r2SCAN+rVV10 gives a polar o-phase (Pca21) HfO2 (001) film with 6 layers of metal ions and vacuum on both sides (polar axis c, with 4 H2O taken up on each face and 1 × (H⁺ taken off on the positive face and H⁺ added on the negative face) per 26 Å² cell) (remark: not checked against measurements) an average bond length in cation layer 1 from the positive polar surface of 2.129 angstrom, an average bond length in cation layer 2 from the positive polar surface of 2.133 angstrom, an average bond length in cation layer 3 from the positive polar surface of 2.132 angstrom, an average bond length in cation layer 4 from the positive polar surface of 2.131 angstrom, an average bond length in cation layer 5 from the positive polar surface of 2.132 angstrom and an average bond length in cation layer 6 from the positive polar surface of 2.127 angstrom.
r2SCAN+rVV10 gives a free-standing ZrO2 slab (parent phase: tetragonal P42/nmc, orientation: (101), cation layers: 5) (indexed on a 3.6 × 3.6 × 5.2 Å cell, with 2 × (O replaced by 2 F) on each face per 45 Å² cell) (remark: not checked against measurements) a bond length averaged over cation layer 1 as counted from each of the two surfaces of 2.084 angstrom, a bond length averaged over cation layer 2 as counted from each of the two surfaces of 2.143 angstrom and a bond length averaged over cation layer 3 as counted from each of the two surfaces of 2.148 angstrom.
r2SCAN+rVV10 gives a free-standing (110) film of 8 cation layers cut from monoclinic (P21/c) Hf0.5Zr0.5O2 (Hf and Zr in alternate planes, with 1 × (O replaced by NH) on each face per 38 Å² cell) (remark: not checked against measurements; sensitive to the arrangement of H) a mean metal–ligand bond distance ⟨d⟩ in metal layer 1 numbered from the termination with the higher vacuum level of 2.083 angstrom, a mean metal–ligand bond distance ⟨d⟩ in metal layer 2 numbered from the termination with the higher vacuum level of 2.134 angstrom, a mean metal–ligand bond distance ⟨d⟩ in metal layer 3 numbered from the termination with the higher vacuum level of 2.127 angstrom, a mean metal–ligand bond distance ⟨d⟩ in metal layer 4 numbered from the termination with the higher vacuum level of 2.131 angstrom, a mean metal–ligand bond distance ⟨d⟩ in metal layer 5 numbered from the termination with the higher vacuum level of 2.131 angstrom and a mean metal–ligand bond distance ⟨d⟩ in metal layer 6 numbered from the termination with the higher vacuum level of 2.127 angstrom.